Calculated properties

Compound & Symmetry & Method & Remark & Result \\
\hline
LiBaLaS3 & Pnma & r2SCAN+rVV10 & - & energy above hull (E_hull) 0.0 meV atom⁻¹; crystal binding energy relative to isolated atoms 5.18 eV/atom; density ρ 4.38 g/cc \\
YSc2In & Immm, orthorhombic & r²SCAN & - & Bader volume averaged over Y sites 20.2 Å3; Bader volume averaged over Sc sites 19.2 Å3; Bader volume averaged over In sites 39.4 Å3 \\
BaSrMg2In2 & P-3m1, trigonal & r²SCAN & - & volume 33.0 Å^3/atom \\
Cm2GeMoO8 & I-4 & r²SCAN & - & size of the spin moment μ_S per curium atom with spin-orbit interaction included 6.30 Bohr magnetons \\
Ti4Rh2In5 & P2/m, monoclinic & r²SCAN & - & calculated energy band gap 0.00 eV \\
TlIn2GaCl4 & P2/m, monoclinic & r2SCAN+rVV10 shifted to the HSE06 gap & - & long-wavelength refractive index 2.26; optical permittivity ε_opt 5.11; index of refraction at 589 nm 2.53; birefringence Δn at long wavelengths 0.002; 589 nm birefringence 0.046; direct absorption onset at α = 1 μm⁻¹ 2.15 eV \\
ZnBeSi2N4 & I-4, tetragonal & GW (G0W0@r2SCAN) & - & calculated energy band gap 5.47 eV \\
Rb2NaNbOF5 & I4mm, tetragonal & r²SCAN & - & conduction-band density-of-states effective mass 13 mₑ; conduction band effective density of states N_c at room temperature 1.2e+21 cm^-3; E(next same-spin CB) − E(lowest CB) 0.00 eV; density of states effective mass of holes 30 mₑ; effective density of states at the valence band edge at room temperature 4.1e+21 cm^-3 \\
Pd3Pt2Sb2 & C2/m & HSE06 & - & calculated SOC-corrected band gap 0.00 eV \\
Li2CdIrF8 & Cmmm, orthorhombic & r²SCAN & - & calculated direct band gap 0.52 eV \\
LaYAsS & R3m & r2SCAN+rVV10 & - & lightness in the CIE L*a*b* color space 54; CIELAB red-green coordinate a* -8; b* -8; CIELAB chroma C* 12 \\
MnNiRhSn & I-4m2, tetragonal & r²SCAN & - & bulk modulus 164 GPa \\
FeGe4P4 & P1 & r²SCAN & - & single-crystal elastic constant C44 83.8 GPa; single-crystal elastic constant C55 103 GPa; single-crystal elastic constant C66 100 GPa; single-crystal elastic constant C14 -5.4 GPa; single-crystal elastic constant C15 3.6 GPa; single-crystal elastic constant C16 5.9 GPa \\
SrZrZn4 & P6/mmm, hexagonal & r²SCAN & - & volume 20.8 Å^3/atom \\
Y2Ni2Cu & Immm & r²SCAN & - & ε_2 at 0.5 eV excluding the intraband (Drude) term 63; ε_2 at 0.75 eV excluding the intraband (Drude) term 52; ε_2 at 1 eV excluding the intraband (Drude) term 33; ε_2 at 1.25 eV excluding the intraband (Drude) term 28; ε_2 at 1.5 eV excluding the intraband (Drude) term 22; ε_2 at 2 eV excluding the intraband (Drude) term 21 \\
MgMnSc4S8 & R3m, rhombohedral & HSE06 & - & calculated direct band gap 2.42 eV \\
Rb7Au3O2 & I4/mmm, tetragonal & r²SCAN & - & energy above hull (E_hull) 19 meV atom⁻¹; crystal binding energy relative to isolated atoms 2.44 eV/atom; density ρ 4.77 g/cc; heat of formation with spin-orbit effects included -0.646 eV/atom \\
Mg3Ga4Ge2 & P-62m, hexagonal & r²SCAN & - & ε_2 at 3 eV excluding the intraband (Drude) term 23; ε_2 at 5 eV excluding the intraband (Drude) term 4.3 \\
Zr2AuAl2 & P4/mbm, tetragonal & r²SCAN & - & ε_2 at 3 eV excluding the intraband (Drude) term 14; ε_2 at 5 eV excluding the intraband (Drude) term 11 \\
lithium aluminum molybdate & P-1, triclinic & r²SCAN & - & m_e* at 17° from [11−1] 5.8 mₑ; m_e* at 9° from [111] 10 mₑ; m_e* at 11° from [1−10] 41 mₑ \\
calcium pyroborate & P-1, triclinic & r²SCAN & - & energy separation between the two highest valence bands 0.52 eV \\
NaSr2CeS4 & P2/m, monoclinic & r2SCAN+rVV10 & - & calculated direct band gap 0.56 eV \\
Co2NiSb6 & P-31m, trigonal & r²SCAN & - & calculated SOC-corrected band gap 0.00 eV \\
Zr2VAuN & P4/mmm & r²SCAN & metallic, and in good metals electrons carry most of the heat & Pugh's ductility index (B/G) 1.80; longitudinal sound velocity 5.75 km s⁻¹; transverse elastic wave velocity v_t 3.25 km s⁻¹; Debye sound velocity v_D 3.61 km s⁻¹; θ_D 426 K; minimal lattice thermal conductivity (k_min) 1.1 W/(m K) \\
RbGdHgSe3 & Cmcm & r2SCAN+rVV10 & - & number of electrons in occupied 4p states per Rb atom 6.0; VBM-referenced center of mass of the occupied Rb 4p partial DOS -10.59 eV; number of electrons in occupied 5d states per Gd atom 1.9; number of electrons in occupied 4f states per Gd atom 7.1; VBM-referenced center of mass of the occupied Gd 4f partial DOS -4.61 eV; number of electrons in occupied 5d states per Hg atom 9.9 \\
ZnMnSnS4 & Imma & r²SCAN & - & ΔH_f -0.77 eV/atom \\
CrPuO6 & C2, monoclinic & r2SCAN+rVV10 & - & electron effective mass m_e* along the a direction 8.0 mₑ; electron effective mass along [010] 15 mₑ \\
Li6CuB4O10 & P-1 & r2SCAN shifted to the HSE06 gap & - & principal refractive index at 589 nm (axis inclined 43° to c) 1.51; refractive index at 589 nm in a direction 51° from the b axis 1.63; n (λ = 589 nm, E at 35° to a) 1.66 \\
RbAc2I7 & Cmmm, orthorhombic & r2SCAN+rVV10 & - & ΔH_f -1.70 eV/atom \\
Mg2Pd8Sb & C2/m, monoclinic & r²SCAN & - & Fermi-level DOS projected onto Pd 4d orbitals (per eV per Pd atom) 0.28; Fermi-level DOS projected onto Sb 5s orbitals (per eV per Sb atom) 0.11; Fermi-level DOS projected onto Sb 5p orbitals (per eV per Sb atom) 0.46 \\
Hf2WB6 & P6/mmm, hexagonal & r²SCAN & - & density of electronic states at ε_F 0.26 per eV per atom \\
InTiIrO6 & P4_2nm, tetragonal & r²SCAN & - & d_NN(Ir–O) 1.92 Å; d_NN(Ti–O) 1.95 Å; d_NN(In–O) 2.10 Å \\